Computed values

NaLiCoBr4 [I-4]; r2SCAN+U+rVV10; mean Bader basin volume (Na): 10.5 Å³; mean Bader basin volume (Li): 3.8 Å³; mean Bader basin volume (Co): 14.3 Å³; mean Bader basin volume (Br): 42.3 Å³